{"compound": "monoclinic AlGaS3", "space_group": "#9", "method": "r2SCAN+D4", "V/N [Å^3/atom]": 21.4}
{"compound": "c-GaN with 10^15 cm⁻³ of Mg incorporated during growth (1200 °C, anion share 1, 10^−2 bar hydrogen) and a subsequent anneal at 975 °C", "method": "Our DFT code (r2SCAN)", "remark": "hydrogen from H2 or its compound with the anion, whichever gives it the lower chemical potential", "Fermi level at 300 K [eV]": 0.297, "thermal ionisation energy of the acceptor [eV]": 0.127}
{"compound": "CuI with S impurities at 10^18.5 cm⁻³, grown at 350 °C under conditions corresponding to 1 on a scale from anion-poor (0) to anion-rich (1)", "method": "VASP (PBEsol with hybrid band edges)", "log10 of the hole concentration in cm⁻³": 19.47, "thermal ionisation energy of the acceptor [eV]": 0.327, "decimal logarithm of the compensation charge density in cm⁻³": 18.39, "solid solubility as log10(atoms/cm³)": 19.16, "supersaturation Δμ [eV]": -0.0434}
{"compound": "trigonal Pb2Hf2B", "space_group": "#164", "method": "r2SCAN", "E_f [eV per atom]": -0.27}